First-principles data

Mg₁₆Cr₇N₂₄S (No. 6); HSE06 hybrid DFT; V/N: 11.6 Å3/atom
Ir₂Ge₃ (No. 194); r2SCAN meta-GGA; V/N: 16.8 Å3/atom
CaZr3N4 (I4/mmm); r2SCAN+rVV10; V/N: 12.3 Å3/atom
Hf₂NbIn (No. 123); r2SCAN+rVV10; V/N: 20.6 Å3/atom
HgGaSbTe (R3m); r2SCAN meta-GGA; V/N: 31.9 Å3/atom
Ca7ZnZr12O32 (Cm); r2SCAN meta-GGA; V/N: 14.3 Å3/atom
V2AlN (P63/mmc); r2SCAN+rVV10; V/N: 11.6 Å3/atom
ordered Cd₀.₇₅Zn₀.₂₅Te (No. 121); HSE06+D3; V/N: 31.9 Å3/atom